Calculated properties

| Formula | System | Functional | Remark | Result |
|---|---|---|---|---|
| decomposition of adsorbed SiI₂OC(CH₃)(CHC(CH₃)(O)) to adsorbed SiIOC(CH₃)(CHC(CH₃)(O)) and an adsorbed iodine atom on the silicon-terminated (011) surface of PtSi (indexed with b < a < c) | - | RPBE//rev-vdW-DF2 | not checked against measurements | reaction energy with each species adsorbed separately -0.56 eV |
| reaction Co(CH3CH(CH3)NCHCHNC(CH3)CH3)(iPr-dad)* → Co(iPr-dad)* + CH3CH(CH3)NCHCHNC(CH3)CH3* on Al/Co-terminated CoAl(110) | iPr-dad: 1,4-diisopropyl-1,4-diazabutadiene | rev-vdW-DF2 | this method puts whole depositions too far uphill; the program warned about an electronic state | reaction energy with each species adsorbed separately -0.40 eV |
| a-SiO₂ (4.1 OH/nm²) | reaction O-[C4H12NSi]* + HfCp2Me2 → O-Hf(C5H5)2Me* + [C4H12NSi]Me (HfCp2Me2 = bis(cyclopentadienyl)dimethylhafnium) at a full inhibitor layer of bis(dimethylamino)dimethylsilane (bound by SiMe2(NMe2)2 + H* → SiC4H12N* + C2H7N; 2.1 per nm²), less one molecule per cell,, cell footprint 1.45 nm² | ωB97M-V//r²SCAN+rVV10 | not checked against measurements; one patch of a glass that a learned potential made; the reference layer relaxed to a lower form; the slab has a lower form | E(adsorbed products) − E(separated reactants) -0.47 eV; reaction energy including product desorption, relative to the separated reactants -0.39 eV |
| otherwise clean Si₀.₅Ge₀.₅(001)-(2×1) coherently strained to Si (−2.0% strain) | reaction BCl2* → BCl* + Cl* (decomposition of an adsorbed fragment; the group's Cl moves to a surface Si atom that is two bonds from its site, and its B atom bonds to a surface Ge atom that is two bonds from its site) at the two atoms of one dimer (Si-BCl2 and Si-Cl), cell cross-section 2.36 nm² parallel to the surface | HSE06-D3(BJ)//r²SCAN+rVV10 | not checked against measurements; one random arrangement of the alloy | ΔE_rxn, product at the best site found -0.17 eV |
| reaction Mo(N(CH3)2)2* + H* → Mo(N(CH3)2)* + HN(CH3)2* on Mo(110) | - | RPBE//rev-vdW-DF2 | this method puts whole depositions too far uphill | reaction energy with each species adsorbed separately 1.08 eV |
| dissociation of adsorbed NH₂NH into adsorbed NHNH and H on O-precovered Ru(0001) (11.8 O atoms per nm²) | 1.02 nm² of surface per periodic cell | r²SCAN+rVV10//rev-vdW-DF2 | not checked against measurements | reaction energy with each species adsorbed separately 1.05 eV |
| non-crystalline Si₃N₄ with 4.3 surface NH₂ and 4.3 surface NH per square nanometer | reaction N-H* + Hf(NO3)4 → N-Hf(NO3)3* + HNO3, cell footprint 1.16 nm² | rev-vdW-DF2//r²SCAN+rVV10 | not checked against measurements; its edge-sharing tetrahedra may be unusually reactive; one patch of a glass that a learned potential made; the slab has a lower form | E(adsorbed products) − E(separated reactants) -0.64 eV; reaction energy including product desorption, relative to the separated reactants -0.24 eV; product desorption energy 0.40 eV |
| dissociation of adsorbed CH₃CH₂C into CH₃CHC* and H* on Si-terminated NiSi₂(111) | - | optB88-vdW//rev-vdW-DF2 | not checked against measurements | reaction energy with each species adsorbed separately -0.06 eV |
| amorphous Si₄₄O₆₆ (SiOₓ, x = 1.5) | reaction Si-O + H2O → Si-OH + H-O of one molecule with one Si-O bond, one site chosen for a low TS energy: bond length 1.64 Å, Si under attack bound to 3 O and 1 Si, departing O bound to 2 Si, ∠Si–O–Si = 141° | rev-vdW-DF2 on r²SCAN+rVV10 geometries | the same calculation in r2SCAN+rVV10 missed its lab check on reaction energies; the glass is a bond-switching model | ΔE_r with respect to the isolated gas molecule and the empty glass host (exothermic if < 0) -0.09 eV |
| Si(100)-(2×1):F with one F on each dimer atom | etch step (*Si)2(*SiF)Si• + SF6(g) → (*Si)2(*SiF)SiF + SF5(g) (the dangling bond taking F from SF6), simulation cell with a 1.18 nm² cross-section parallel to the surface | r²SCAN+rVV10 | not checked against measurements; its electronic state is in doubt | reaction energy with products still adsorbed, relative to the separated reactants -1.69 eV; desorption energy (E_des) of the gas-phase product 0.34 eV |
| TiN(100) (clean surface) | reaction [C4H9S]* + HfCl4 → Cl* + [C4H9S]HfCl3 at a full inhibitor layer of butanethiol (bound by BuSH → C4H9S* + ½ H2; 5.6 per nm²), less one molecule per cell,, cell footprint 1.78 nm² | optB88-vdW//r²SCAN+rVV10 | not checked against measurements; in the adsorbed product the ligand only bridges to the surface; other bonds change too; the reference layer relaxed to a lower form | E(adsorbed products) − E(separated reactants) 0.12 eV |
| Si₂H₆* + I* → SiH₃SiH₂* + HI* on Si-terminated TaSi₂(10-12) | - | rev-vdW-DF2 | not checked against measurements; an adsorbate has partly split; the surface itself rearranges | reaction energy with each species adsorbed separately 1.21 eV |